Computed values

Crystal  Space group  Case  Theory  Remark  Result
iron rhodium cobalt silicide FeRhCoSi  #216  uniaxial [001] strain of -2%  r2SCAN  -  theoretical density 8.425 g cm⁻³; average nearest-neighbour interatomic distance 2.506 Å; shortest Si nearest-neighbour distance 2.506 Å; maximum first-shell Si–neighbour separation r_max 2.506 Å; average strain perpendicular to the loading direction 0.793 %
GaAlInB2N5  Cm  -  r2SCAN  -  V/N 9 Å^3/atom
cesium rubidium lithium selenide CsRbLi2Se2  #99  -  PBEsol  -  bulk modulus 21 GPa
MgCd2HgSSe3  #6  -  PBEsol  without LO-TO splitting  ω_max(Γ) 313 1/cm
silver zinc iodide Ag2ZnI4  #111  -  PBEsol  -  orientationally averaged effective hole mass (harmonic average) 0.491 m_e; Hill-averaged shear modulus GH 6.99 GPa; isotropic Young's modulus in the Voigt–Reuss–Hill (VRH) scheme 18.60 GPa; elastic tensor component C11 24.40 GPa; elastic tensor component C12 12.37 GPa
scandium titanium palladium nitride ScTi2PdN  #140  -  MS0  -  computed VBM–CBM gap 0.0 eV
Cs2RuClBr5  #107  -  PET-OMat-S (machine-learned potential)  -  formation energy per atom -1.2 eV per atom
CaOsPtSi2  I-4m2  -  MACE-MPA-0 (machine-learned potential)  -  V/N 17 Å^3/atom